{"compound": "GeSe2", "space_group": "Fdd2", "system": "+2.25% (001) biaxial strain, out-of-plane dimension fixed", "method": "r²SCAN", "computed band-gap energy [eV]": 1.75, "experiment": "unstrained GeSe2 (amorphous): optical gap = 2.24 eV (298 K, approximate)"}